Simulation summary

| formula | space group | system | theory | remark | result |
|---|---|---|---|---|---|
| diffusion of the pair of substitutional Cl and a vacancy on Al sites along the coincidence interface of Al3Sc(111) with O-terminated α-quartz SiO2(0001) | - | commensurate 3:4 interface supercell, rotated 30°, SiO2 strained 1.7%/1.7% | RPBE | the same calculation in r2SCAN missed its lab check; an idealized interface; a lower structure may exist | Em along [10-1] 2.71 eV; Em along [-12-1] 2.71 eV; lowest-direction migration energy relative to bulk 1.29 eV; migration barrier in the easiest direction minus the bulk's, plus the segregation energy -3.10 eV |
| H_i in a-In-W-O (In:W = 14:1) | - | 156-atom cell, configuration 2 | r2SCAN meta-GGA | a learned potential made the glass; not checked against measurements; the RPA puts such levels lower in energy; the trap may ionise in a larger cell | EC − ε(+1/-1) with each charge state at its lowest-energy site -0.75 eV |
| bare m-WO3(001) | - | reaction H2O → OH* + H* (dissociative adsorption), 1.08 nm² supercell | r2SCAN+rVV10 | - | transition-state interatomic distance of the H–O bond made in the reaction 1.08 Å; transition-state interatomic distance of the O–W bond made in the reaction 2.07 Å; TS bond length of the H–O bond that is cleaved 1.42 Å; minimum possible magnitude of the imaginary frequency at the saddle point 384 cm⁻¹ |
| vapor-phase oxidative addition (OA) step Ni(CO)3 + SiHCl3 → NiH(SiCl3)(CO)3 | - | - | collision-limit rate theory on CCSD(T)//ωB97X-D3(BJ) | the same calculation in ωB97M-V missed its lab check on rates; no saddle was found, and the real rate may be far lower; may be far slower at low pressure; the bond is only partly broken in the product | base-10 logarithm of an upper limit to the limiting high-pressure rate constant k∞ in cm³ molecule⁻¹ s⁻¹ at 100 °C -9.6; base-10 logarithm of an upper limit to the limiting high-pressure rate constant k∞ in cm³ molecule⁻¹ s⁻¹ at 200 °C -9.8; base-10 logarithm of an upper limit to the limiting high-pressure rate constant k∞ in cm³ molecule⁻¹ s⁻¹ at 300 °C -10.4; base-10 logarithm of an upper limit to the limiting high-pressure rate constant k∞ in cm³ molecule⁻¹ s⁻¹ at 400 °C -10.9 |
| α-cristobalite SiO2(101) with 4.9 single silanols per nm² | - | gain peak (mostly the O-H stretch of weakly hydrogen-bonded OH bonded to Si) in the infrared difference spectrum (after less before, reacting groups only, field normal to the surface, 20 cm-1 line width) of the step O-SiMe3* + AlMe3 → O-AlMe2* + SiMe4 (earlier: SiMe3(NMe2) binds at O-H and loses NMe2 as HNMe2), 1.6 nm² cell | r2SCAN+rVV10 | such values missed their lab check in r2SCAN+rVV10; the product may have lower forms | harmonic frequency 3724 cm⁻¹ |
| surface reaction COH* → OH* + C* on ZrSi2(021) terminated by silicon (axes c < a < b) | - | - | rev-vdW-DF2 | - | stretched C-O bond length in the TS geometry (bond breaking) 1.74 Å; imaginary frequency of the transition state (magnitude, rigid slab) 286 cm⁻¹; net adsorbate charge at the transition state from Bader analysis -2.21 e; ZPE correction to the forward barrier -0.02 eV |
| SiO2 on Si0.5Ge0.5(001) strained to Si | - | Si dangling bond (backed by two Si and one Ge, a centre of the Pb family) near the interface, 0.9 Å into the Si0.5Ge0.5 from interface 1, total charge 0, reaction: Si-H + H2O → Si-OH + H2 | r2SCAN meta-GGA | one path at one site in one model; the reactants have a lower arrangement; not checked against measurements | Ea,fwd 1.38 eV; ΔE_rxn -0.47 eV |
| amorphous In-Ga-Zn-O (In:Ga:Zn = 1:3:6) | - | O atom (bonded to 1 Ga and 3 Zn at 1.85 to 2.16 Å), defect-free quenched configuration #5 | HSE06 on r2SCAN geometries | such values missed their lab check; a learned potential made the glass | ¹⁷O C_Q 3.21 MHz |
| AlN(10-10) with all Al on-top sites singly occupied by NH2 and all N on-top sites by H | - | band of the antisymmetric N-C stretch of CH3 bonded to N (mixed with the rock of CH3 bonded to N; the lower in wavenumber of 2 such; one mode per cell) at the reacting site after the step N-H* + Hf(NMe2)4 → N-Hf(NMe2)3* + HNMe2, 0.9 nm² surface cell | rev-vdW-DF2 | the product may have lower forms | harmonic frequency 1102 cm⁻¹ |
| cubic NbC | Fm-3m, cubic | F at a vacancy trap on the C sublattice, F coordinated by 6 Nb and 12 C, vacancy formation energy included, F from HF releasing H2, removed C referenced to elemental C | RPBE on rescaled r2SCAN geometries | not checked against measurements; the defect's cell may have distorted, which slightly raises its energy | E_sol (no ZPE) 0.72 eV; solution energy E_sol with r²SCAN ZPE 0.65 eV |
| reaction of Ti(OH)3Br with H2O to form Ti(OH)4 and HBr in the gas phase | - | - | r2SCAN-D4//ωB97X-D3(BJ) | the same calculation in ωB97M-V missed its lab check on transition metals' reaction enthalpies | molar reaction enthalpy ΔrH at T = 298 K 33.7 kJ/mol |
| interstitial C near the interface between nitrided SiO2 and the polar faces of 4H-SiC | - | 5.5 Å into the amorphous SiO2 from interface 1, the Si face, (0001), of 4H-SiC against nitrided SiO2, bonded to 1 O + 1 Si at charge +2, bonded to 1 O + 2 Si at charge -1, Fermi level at the VBM of 4H-SiC, against graphite | r2SCAN meta-GGA | one site in one model; includes a wider rearrangement of the stack; not checked against measurements | defect formation energy E_f for q = +2 3.81 eV; defect formation energy E_f for q = 0 3.97 eV |